DFT results

| Formula | System | Theory | Remark | Result |
|---|---|---|---|---|
| amorphous Ga-Zn oxide (Ga:Zn = 5:1) | 102 O atoms, defect-free, quenched sample 5 | HSE06 on r²SCAN geometries | such values missed their lab check; a learned potential made the glass | overall mean magnitude of the ¹⁷O NMR quadrupolar coupling C_Q 5.17 MHz; mean absolute ¹⁷O quadrupolar coupling constant C_Q over the 89 sites coordinated by 3 metal atoms 5.45 MHz; mean absolute ¹⁷O quadrupolar coupling constant C_Q over the 11 sites coordinated by 4 metal atoms 2.96 MHz |
| amorphous Ga-Zn-O with Ga:Zn = 1:2 | 84 O atoms, defect-free, quenched sample 7 | r2SCAN | such values missed their lab check; a learned potential made the glass | overall mean magnitude of the ¹⁷O NMR quadrupolar coupling C_Q 3.87 MHz; mean absolute ¹⁷O quadrupolar coupling constant C_Q over the 48 sites coordinated by 3 metal atoms 4.64 MHz; mean absolute ¹⁷O quadrupolar coupling constant C_Q over the 36 sites coordinated by 4 metal atoms 2.84 MHz |